## amorphous SiO2 with 4.1 OH/nm², reaction O-H* + Ru(dmbd)(CO)3 → O-Ru(CO)3(dmbd·H)* (Ru(dmbd)(CO)3 = tricarbonyl(2,3-dimethylbutadiene)ruthenium) at a full inhibitor layer of trimethoxy(propyl)silane (bound by Si(nPr)(OMe)3 + H* → SiC5H13O2* + CH4O; 2.8 per nm²), supercell area 1.45 nm², p_gas = 10 Pa
transition-state theory on HSE06-D3(BJ)//r2SCAN+rVV10 results
remark: not checked against measurements; from a constrained structure, not a true saddle; one patch of a glass that a learned potential made; the final products' energy is unknown; the slab has a lower form; with estimated vibrations
lg(r_net / s⁻¹) per site, competing pathways excluded, T = 150 °C: -64.0
lg(r_net / s⁻¹) per site, competing pathways excluded, T = 250 °C: -52.4
lg(r_net / s⁻¹) per site, competing pathways excluded, T = 350 °C: -44.5

## β-Si3N4(0001) with surface group densities of 6.0 nm⁻² (OH) and 6.0 nm⁻² (NH), reaction O-H* + Ru(EtCp)2 → O-Ru(EtCp)* + EtCpH (Ru(EtCp)2 = bis(ethylcyclopentadienyl)ruthenium) at a full inhibitor layer of bis(dimethylamino)dimethylsilane (bound by SiMe2(NMe2)2 + H* → SiC4H12N* + C2H7N; 2.0 per nm²), supercell area 1.50 nm², p_gas = 10 Pa
transition-state theory on rev-vdW-DF2//r2SCAN+rVV10 results
remark: not checked against measurements; from a constrained structure, not a true saddle; the final products' energy is unknown; the slab has a lower form; with estimated vibrations
lg(r_net / s⁻¹) per site, competing pathways excluded, T = 150 °C: -45.9
lg(r_net / s⁻¹) per site, competing pathways excluded, T = 250 °C: -37.3
lg(r_net / s⁻¹) per site, competing pathways excluded, T = 350 °C: -31.5